Cu(100), with half a layer of Cl in fourfold hollows (c(2×2)), surface Cu atom (bonded to 2 Cl and 8 Cu; 1.7 Å below the surface's top heavy atom; one of 16 alike) by r2SCAN ΔSCF on r2SCAN+rVV10 geometries → Cu 2p3/2 core-level binding energy (CLBE, Fermi-level reference, aligned to one measured peak) 932.45 eV, Cu 2p3/2 CLS relative to the substrate component -0.35 eV, initial-state contribution to the Cu 2p3/2 core-level shift relative to the substrate peak -0.67 eV, final-state term of ΔE_B(Cu 2p3/2) relative to the substrate peak 0.32 eV